When tetragonal Ir3P2Pt2 (I41/amd, #141) is calculated with r2SCAN+rVV10, the cell volume per atom is 14.5 Å³ per atom. We ran DFT-r2SCAN on Nb2Tc (I4/mmm) and found that its cell volume per atom is 16.7 Å³ per atom. When cubic Mn5Te8 (F-43m, #216) is calculated with DFT-r2SCAN, the cell volume per atom is 28.4 Å³ per atom. We ran DFT-r2SCAN on monoclinic Hf3N5Y (Cm, #8) and found that its cell volume per atom is 13.5 Å³ per atom. We ran DFT-PBEsol on monoclinic CuV (P21/m, #11) and found that its cell volume per atom is 12.1 Å³ per atom. When monoclinic BHf2LiO6 (Pc, #7) is calculated with DFT-r2SCAN, the cell volume per atom is 10.1 Å³ per atom. We ran DFT-r2SCAN on monoclinic CuF6Na2Ni (P21/c, #14) and found that its cell volume per atom is 11.4 Å³ per atom. When orthorhombic SrTe2Zn (Pmn21, #31) is calculated with DFT-r2SCAN, the cell volume per atom is 33.3 Å³ per atom. When In33As28S7 (R3) is calculated with r2SCAN+rVV10, the cell volume per atom is 28.1 Å³ per atom. We ran r2SCAN+rVV10 on PdIn2Se4 (P-1) and found that its cell volume per atom is 23.4 Å³ per atom. We ran r2SCAN+U on trigonal In2O (indium(I) oxide) (P-3m1, #164) and found that its cell volume per atom is 20.6 Å³ per atom. When triclinic FeLa2S4 (P-1, #2) is calculated with HSE06+D3, the cell volume per atom is 23.5 Å³ per atom.